DFT results

Task: estimate the ωB97M-V/SMD//B3LYP-D4 result for the intermediate in the aqueous oxidation of the Ge-Si bond of GeH(SiH3)(OH)-SiH3 (a cluster model of SiGe) by H2O2 with HF (3 further explicit waters, etchant at 1 mol/L, its parts already together, multistep oxidation; at this point: with the bond whole).
Answer: Ge-Si Wiberg bond order (bond to the leaving group) 0.41, intrinsic atomic orbital charge on the central Ge 0.15 e and intrinsic atomic orbital charge on the leaving Si 0.94 e